formula & symmetry & case & method & remark & result \\
\hline
Hf2Zr4Pt3AuNi2Al6 & No. 8 & - & MGGAC & - & near-Fermi-level density of states (DOS, window half-width ≈ 0.4 eV) 0.392 states/eV per atom \\
Ba2Au3Si & Pmm2 & neutral Si vacancy, 24-atom cell & r²SCAN+rVV10 & - & near-Fermi-level density of states (DOS, window half-width ≈ 0.4 eV) 0.501 states/eV per atom \\
Mg2Au4CuSn & No. 166 & neutral Mg_Sn, 32-atom supercell & DFT (PBEsol) & - & near-Fermi-level density of states (DOS, window half-width ≈ 0.4 eV) 0.283 states/eV per atom \\
Sr2Cu3O5 & No. 65 & Lu_Sr, 1 of 8 replaced & r2SCAN meta-GGA & - & near-Fermi-level density of states (DOS, window half-width ≈ 0.4 eV) 0.249 states/eV per atom \\
Ti5Ru6Zn & No. 71 & neutral V_Ru (next to 6 Ru, 6 Ti and 2 Zn), 24-atom supercell & HSE06 hybrid DFT & - & near-Fermi-level density of states (DOS, window half-width ≈ 0.4 eV) 0.351 states/eV per atom \\
Ca3Rh8In & No. 160 & Pt_Rh (site 2 of 4), 1 of 32 replaced & HSEsol & - & near-Fermi-level density of states (DOS, window half-width ≈ 0.4 eV) 0.576 states/eV per atom \\
MoAl12 & Im-3 & Ni substituting for Al, 8.33% Ni & r2SCAN meta-GGA & - & near-Fermi-level density of states (DOS, window half-width ≈ 0.4 eV) 0.463 states/eV per atom \\
ZrTiF6 & R-3m & Hf substituting for Zr, 1 in 4 & r2SCAN meta-GGA & doubtful: the cell isn't fully relaxed & near-Fermi-level density of states (DOS, window half-width ≈ 0.4 eV) 0.394 states/eV per atom; M_tot per cell 0.000 Bohr magnetons; largest local magnetic moment (spin contribution) 1.401 Bohr magnetons \\
Cr3Ir & Pm-3n & Mg substituting for Ir, 12.5% Mg & r2SCAN meta-GGA & - & near-Fermi-level density of states (DOS, window half-width ≈ 0.4 eV) 1.192 states/eV per atom \\
Ru5Si3 & Pbam & Sn substituting for Ru (next to 8 Ru and 6 Si), 1 in 20 & r2SCAN meta-GGA & - & near-Fermi-level density of states (DOS, window half-width ≈ 0.4 eV) 0.557 states/eV per atom \\
Zr2MoB6 & No. 191 & neutral V_B, 27-atom supercell & SCAN+rVV10 & - & near-Fermi-level density of states (DOS, window half-width ≈ 0.4 eV) 0.278 states/eV per atom \\
PtPd4Ni4 & No. 139 & neutral O_i, 27-atom supercell & r²SCAN+rVV10 & - & near-Fermi-level density of states (DOS, window half-width ≈ 0.4 eV) 0.856 states/eV per atom; DOS spin polarization near E_F -65.54 %; M_tot per cell 16.98 Bohr magnetons; largest local magnetic moment (spin contribution) 1.099 Bohr magnetons \\